Computed values

Crystal	Symmetry	Case	Functional	Remark	Result
fourth transition state in the aqueous oxidation of the Ge-Sn bond of GeF3-SnH3 (a cluster model of GeSn) by peracetic acid	-	3 further explicit waters, etchant at 1 mol/L, multistep oxidation; at this point: Sn-O forms and Sn-O breaks	B3LYP-D4/C-PCM	-	distance between the central Ge and the leaving Sn 4.831 Å; abs(ν$_{imag}$) 51 cm^-1
wurtzite OZn	P6$_3$mc, No. 186	N$_{O}$-S$_{O}$ complex, charge -1, atom: Zn with 1 N at 1.90 Å, 2 O at 2.00 to 2.01 Å and 1 S at 2.27 Å, 1.9 Å from the defect	HSE06 ΔSCF on r²SCAN geometries	such values missed their lab check, which had only other elements	E$_B$(Zn 2p) − E$_B$(Zn 2p, perfect crystal) -0.95 eV
single gas-phase pair of neutral Mg and Bi atoms	-	spin-polarized (unrestricted), lowest state found	scalar-relativistic r²SCAN	-	excess of α over β electrons at an interatomic distance of 0.6 Å 1; excess of α over β electrons at an interatomic distance of 0.7 Å 1; excess of α over β electrons at an interatomic distance of 0.8 Å 1; excess of α over β electrons at an interatomic distance of 0.9 Å 1; excess of α over β electrons at an interatomic distance of 1 Å 1; excess of α over β electrons at an interatomic distance of 1.1 Å 1
perovskite SrSnO3	-	(001) film at -1% biaxial strain, space group P21/m	DFT (PBEsol)	not checked against measurements	frequency of the lowest optical mode at Γ in the 20-atom cell without LO-TO splitting 94 cm^-1; frequency of the hardest optical Γ mode in the 20-atom cell with no LO-TO correction 727 cm^-1
clean TiN(100) surface	-	reaction C4H9S* → C4H8 + SH* at a full inhibitor layer of butanethiol (bound by BuSH → C4H9S* + ½ H2; 5.6 per nm²), 1.78 nm² supercell	transition-state theory on optB88-vdW//r²SCAN+rVV10	r2SCAN+rVV10 missed its lab check on layers' densities and losses; the loss may only thin the layer; with estimated vibrations	base-10 logarithm of the per-site net rate in s⁻¹ at 150 °C, assuming no competing reactions -16.7; base-10 logarithm of the per-site net rate in s⁻¹ at 250 °C, assuming no competing reactions -10.9; base-10 logarithm of the per-site net rate in s⁻¹ at 350 °C, assuming no competing reactions -7.0; base-10 logarithm of the per-site net rate in s⁻¹ at 450 °C, assuming no competing reactions -4.1
a-InZnO (In:Zn = 1:3)	-	O atom (bonded to 4 Zn; 3.61 Å from the defect) at interstitial H (charge -1; as H on metal; nearest metals Zn at 1.7 Å, Zn at 1.7 Å, Zn at 2.5 Å, Zn at 2.7 Å and Zn at 2.8 Å)	LAK on r²SCAN geometries	such values missed their lab check; a learned potential made the glass; usually not the lowest form at this charge	¹⁷O quadrupolar coupling constant C_Q 2.74 MHz
amorphous InGaZnO$_4$ with a low mass density of 5.24 g cm⁻³	-	O vacancy (charge +1; the missing O was bonded to 2 In and 1 Zn; nearest metals Zn at 1.9 Å, In at 2.3 Å, In at 2.5 Å, Ga at 3.1 Å and Ga at 3.8 Å)	LAK on r²SCAN geometries	not checked against measurements; a learned potential made the glass; this form is never the stable one in HSE06	overall ESR hyperfine broadening from In, Ga and H nuclei (standard deviation σ) 32.3 mT; standard deviation σ of the entire In, Ga and H hyperfine pattern in ESR after removing the nucleus with the largest contribution 16.9 mT; normalized participation ratio of the spin density (~170-atom cell) 0.039
amorphous SiO2 with 4.1 OH per nm²	-	reaction O-H* + Ru(EtCp)2 → O-Ru(EtCp)* + EtCpH (Ru(EtCp)2 = bis(ethylcyclopentadienyl)ruthenium) at a full inhibitor layer of hexamethyldisilazane (bound by SiMe3(NHSiMe3) + H* → SiC3H9* + SiC3H11N; 2.8 per nm²), less one molecule per cell,, 1.45 nm² cell, gas at 10 Pa	transition-state theory on ωB97M-V//r²SCAN+rVV10	not checked against measurements; one patch of a glass that a learned potential made; the slab has a lower form; with estimated vibrations	Arrhenius activation energy for reaction from the adsorbed state (250 °C) 2.57 eV; log10 of the first-order rate constant for reaction of the adsorbed species, in s⁻¹, at 250 °C -13.7; log10 of the rate constant of the reverse reaction in s⁻¹ at 250 °C 4.9; Arrhenius-form activation energy for release of the gaseous product from the surface at 250 °C 1.05 eV; common logarithm of k$_{des}$ in s⁻¹ for the volatile product at 250 °C 7.6; log10 of the probability of reaction per gas-surface collision at 250 °C -25.0